Computed values

When SiCl2(ads) on PtSi(011) (b < a < c setting) with outermost Si layer is calculated with optB88-vdW//rev-vdW-DF2 (remark: the same calculation in rev-vdW-DF2 missed its lab check), the adsorption energy E_ads (negative = bound) is -2.11 eV and the formation energy referenced to gas-phase HCl, SiH4 and H2 is -2.36 eV.

We ran vdW-DF2 on HfCp(NMe2)3 adsorbed on bare CoSi2(111), ending in a Si-Co-Si trilayer (non-dissociative adsorption, θ = 0.91 nm⁻²) and found that its shortest bond from adsorbate N to surface Si is 1.93 angstrom.

When H on a lattice site (H_Si) in diamond cubic Si is calculated with DD-RSH-CAM, the minimum H–Si interatomic distance in charge state +1 is 1.50 angstrom, the Δr(H) from the lattice site, q = +1 is 0.94 angstrom, the minimum H–Si interatomic distance in charge state 0 is 1.50 angstrom, the Δr(H) from the lattice site, q = 0 is 0.96 angstrom, the minimum H–Si interatomic distance in charge state -1 is 1.57 angstrom and the Δr(H) from the lattice site, q = -1 is 1.05 angstrom.

When ScSi (No. 63) (0.2 at.% Sc-rich) is calculated with PBEsol + transition-state theory with r2SCAN vibrations (remark: the same calculation in r2SCAN missed its lab check on diffusion in compounds; a lower path may exist), the Arrhenius activation energy of the c-axis mass-transport diffusion coefficient of complete formula units (not a tracer coefficient) at 300 °C is 1.88 eV, the log10 of the mass-transport (not tracer) diffusion coefficient of whole formula units in cm²/s at 100 °C along the c axis is -28.7, the log10 of the mass-transport (not tracer) diffusion coefficient of whole formula units in cm²/s at 300 °C along the c axis is -19.9 and the log10 of the mass-transport (not tracer) diffusion coefficient of whole formula units in cm²/s at 400 °C along the c axis is -17.4.

We ran HSE06 on r2SCAN+rVV10 geometries on Si-doped zinc-blende Al0.75Sc0.25N (6.25% of cation sites) with 2.08% compensating cation vacancies (fully relaxed, single Al32Sc12Si3N48 SQS) (remark: not checked against measurements) and found that its relative energy (wurtzite phase = 0) is 95.8 meV per formula unit.

When gaseous AlMe2(GeH3)⁻ (doublet, anion of: (germyl)dimethylaluminium) is calculated with ωB97X-D3(BJ), the net Hirshfeld charge on the Al atom is 0.07 e, the Hirshfeld charge q(CH3) of each methyl ligand is -0.33 e, the Hirshfeld charge on the germyl ligand is -0.41 e, the Hirshfeld spin on Al is 0.72, the spin population (Hirshfeld) of each Me ligand is 0.08 and the Hirshfeld spin population on the germyl ligand is 0.13.

When the reaction CH2N* → HCN* + H* on Co(0001) is calculated with optB88-vdW//rev-vdW-DF2 (remark: not checked against measurements), the reaction energy at infinite separation of the adsorbed species is -0.11 eV.

When hydrolysis of the Si–O bond in Si(OH)3-OAl(OH)2(H2O) (aluminum silicate cluster model) by water in aqueous solution (3 additional explicit water molecules, pure water, associative mechanism) is calculated with r2SCAN-D4/SMD//B3LYP-D4 (remark: this method missed its lab check; the change with temperature is unreliable; the metal has fewer neighbors than in many solids, so may react far more easily than its film; the metal may hold too few waters; forms with a further bridge, which can be much lower, were left out), the log10 of the reaction rate per bond in 1/s from the Eyring equation for pure water at 80 °C is 1.3 and the log10 of the reaction rate per bond in 1/s from the Eyring equation for pure water at 160 °C is 3.2.